Simulation summary

formula; space group; case; theory; result
stannite Cu2HgGeS4; -; -2.25% uniaxial strain along [110]; GGA-PBEsol; wavenumber of the lowest-lying optical phonon at the Brillouin zone centre (negative if imaginary) 43.36 cm^-1
As2 S1 Sc3; No. 71; at 15 GPa; LDA; density of states N(E) averaged over approximately E_F ± 0.2 eV 0.264 states/eV per atom